We ran r2SCAN on the (001) surface of SrMgSi (Pnma) and found that its specific surface energy is 0.80 J/m^2.
When the L12 CrPd3(110) surface is calculated with r2SCAN, the specific surface energy is 1.83 J/m^2.
When the ordered CaSe0.5S0.5(10-14) surface (R-3m, no. 166) is calculated with r2SCAN+rVV10, the specific surface energy is 0.59 J/m^2.
When the Cs10AsPS8Cl4(101) surface (Imm2, no. 44) is calculated with r2SCAN, the specific surface energy is 0.14 J/m^2.
We ran r2SCAN on the Ca7PbZr8(BO3)16(10-14) surface (R-3, no. 148) and found that its specific surface energy is 0.92 J/m^2.
We ran r2SCAN on a (041)-oriented surface of GdMoB4 (gadolinium molybdenum boride) (Pbam, no. 55) and found that its specific surface energy is 2.48 J/m^2.
We ran r2SCAN on a (100)-oriented surface of Ni5Si (nickel silicide) (P4/mmm, no. 123) and found that its specific surface energy is 2.47 J/m^2.
When the (011) surface of ZrNiIr (Imma) (no spin) is calculated with r2SCAN, the specific surface energy is 2.23 J/m^2.
We ran r2SCAN+rVV10 on a (01-11)-oriented surface of HgBiP (mercury bismuth phosphide) (P3m1, no. 156) and found that its specific surface energy is 0.49 J/m^2.
When a (321)-oriented surface of Ca-In compound CaIn (Pm-3m, no. 221) is calculated with r2SCAN+rVV10 (remark: perhaps lowered by a distortion), the specific surface energy is 0.86 J/m^2.
When a (105)-oriented surface of CaIrGe2 (calcium iridium germanide) (Immm, no. 71) is calculated with r2SCAN, the specific surface energy is 1.03 J/m^2.
We ran r2SCAN on a (101)-oriented surface of Ag4Bi2O5 (silver bismuth oxide) (Pnna, no. 52) and found that its specific surface energy is 0.32 J/m^2.